Simulation summary

Calculations on Ni₆BBi₂ in Fm-3m (+1% strain applied along the [110] axis) with vdW-DF3-opt1 yield a density of states within about 0.2 eV of the Fermi level of 0.905 states/eV per atom. Calculations on C11b Cr₂Al (+1.5% strain along the [001] axis, no transverse cell relaxation) with DFT (r2SCAN) yield a density of states within about 0.2 eV of the Fermi level of 0.780 states/eV per atom, a mean Fermi velocity of 3.049 10⁵ m/s, an energy relative to the unstrained cell of 2.557 meV/atom and a uniaxial stress, positive in tension of 4.377 GPa. With DFT (r2SCAN), we obtain for ZnRhTe in F-43m (lattice fixed to that of MnRhTe) a density of states within about 0.2 eV of the Fermi level of 0.455 states/eV per atom and a mean Fermi velocity of 6.534 10⁵ m/s. Calculations on Pd₃FePt₄ in P4/mmm (lattice fixed to that of Mn₃FePt₄) with OFR2 yield a density of states within about 0.2 eV of the Fermi level of 1.286 states/eV per atom, a spin polarisation near the Fermi level of -9.40 % and a largest spin moment on one atom of 3.166 μB. Calculations on MgAu₂Al in Fm-3m with LDA (VWN)+SOC yield a density of states within about 0.2 eV of the Fermi level of 0.265 states/eV per atom. Calculations on TbPdC₂ in Amm2 with PBEsol+U yield a density of states within about 0.2 eV of the Fermi level of 0.298 states/eV per atom, a mean Fermi velocity of 4.006 10⁵ m/s, a spin polarisation near the Fermi level of 27.26 % and a largest spin moment on one atom of 5.966 μB. Calculations on ScHfSb in P4/nmm with WC yield a density of states within about 0.2 eV of the Fermi level of 0.846 states/eV per atom. With DFT (PBEsol), we obtain for TiMnIrPt in Pmmm (lattice fixed to that of TiMnCoPt) a density of states within about 0.2 eV of the Fermi level of 0.779 states/eV per atom, a mean Fermi velocity of 4.071 10⁵ m/s, a spin polarisation near the Fermi level of -38.20 %, a largest spin moment on one atom of 2.239 μB and an orbital moment of the most magnetic element of 0.075 μB. With DFT (LDA), we obtain for ScMnCu₂ in P4/mmm a density of states within about 0.2 eV of the Fermi level of 0.718 states/eV per atom, a mean Fermi velocity of 3.210 10⁵ m/s, a spin polarisation near the Fermi level of -77.71 % and a largest spin moment on one atom of 2.105 μB. Calculations on Co₅PtCu in I4mm with HSE12 (remark: doubtful: the cells may be in different spin or electronic states, so their differences needn't come from the stated change) yield a density of states within about 0.2 eV of the Fermi level of 0.270 states/eV per atom, a spin polarisation near the Fermi level of -25.11 % and a largest spin moment on one atom of 2.312 μB. With DFT (PBEsol), we obtain for PdPtMnTe6 in P312 a density of states within about 0.2 eV of the Fermi level of 0.567 states/eV per atom, a spin polarisation near the Fermi level of -25.34 % and a largest spin moment on one atom of 2.774 μB. Calculations on UMn2 in Fd-3m with DFT (PBEsol) (remark: doubtful) yield a density of states within about 0.2 eV of the Fermi level of 1.782 states/eV per atom, a spin polarisation near the Fermi level of 5.28 % and a largest spin moment on one atom of 1.213 μB. With GAM, we obtain for In3Al2P5 in C2/m (+2.4% biaxial strain in the (001) plane, other dimensions held) a density of states within about 0.2 eV of the Fermi level of 0.477 states/eV per atom. Calculations on Pd₂AuTe₆ in P-31m with OFR2 yield a density of states within about 0.2 eV of the Fermi level of 0.514 states/eV per atom. With DFT (r2SCAN), we obtain for Ni5Ag3 in Cmmm a density of states within about 0.2 eV of the Fermi level of 0.946 states/eV per atom, a spin polarisation near the Fermi level of -69.26 % and a largest spin moment on one atom of 0.727 μB. Calculations on CoNiPd₂ in P-6m2 with DFT (PBEsol) (remark: doubtful: two programs disagree under PBEsol) yield a density of states within about 0.2 eV of the Fermi level of 1.395 states/eV per atom.